Computed values

At the r2SCAN+rVV10 level, NaHgPaCl6 (space group P-31c, #163) shows a mean Na Bader volume of 9.1 Å³, a mean Hg Bader volume of 44.6 Å³, a mean Pa Bader volume of 17.6 Å³ and a mean Cl Bader volume of 34.3 Å³.

At the r²SCAN level, La2Ag3Zn (space group Cm, #8) shows a ΔH_f of -0.33 eV per atom.

According to r²SCAN, LaAu12Al6 (space group R-3m, #166) has an ε′(633 nm) of -18 and an imaginary part of the dielectric constant at a wavelength of 633 nm of 19.

According to r2SCAN+U+rVV10, Cs3Cr2I9 (space group R-3c, #167) has an electron effective mass of 9.40 m_0.

At the HSE level, LiPtH2F8 (space group P-1, #2) shows a calculated band gap E_g of 1.85 eV.

At the r2SCAN+rVV10 level, AgAlCr4Te8 (space group F-43m, #216) shows a calculated derivative of the smallest direct gap with respect to ln V of 2.73 eV, a slope of ln(magnetic moment) vs. ln(volume) of 0.62 and a bulk modulus −V(∂P/∂V) of 59.3 GPa.

According to r²SCAN, La3Pt4In2Ge2 (space group P-3m1) has an imaginary part of the dielectric constant due to interband transitions at 3 eV of 10 and an imaginary part of the dielectric constant due to interband transitions at 5 eV of 7.2.

At the r²SCAN level, WPt5 (space group P-62m, #189) shows a mean atomic volume of 15.3 A^3/atom.

According to r²SCAN, LaPdGe3 (space group I4mm, #107) has a magnitude of C_Q(Pd) of 29.4 MHz and a highest Pd NQR frequency of 8.83 MHz.

At the HSE level, PtC10N2H8Br2Cl2 (space group P-1, #2) shows a calculated smallest direct band-gap energy E_g,dir of 3.30 eV, a calculated SOC-corrected band gap of 2.99 eV and a calculated smallest direct gap including spin–orbit coupling (SOC) of 3.01 eV.

According to r²SCAN, TiMo2 (space group I4/mmm, #139) has a ΔH_f of -0.15 eV per atom.

According to r²SCAN, Cr2Ru3Ir3 (space group Pm) has a density of states at the Fermi energy of 0.71 per eV per atom.